First-principles data

1. Si segregated at the Σ3 (112)[1$\bar{1}$0] symmetric tilt grain boundary in fcc Al, one solute atom per 0.78 nm²: DFT (PBEsol) (remark: the same calculation in r2SCAN missed its lab check) E$_{seg}$,min (from a bulk Al substitutional site, negative if bound) -0.18 eV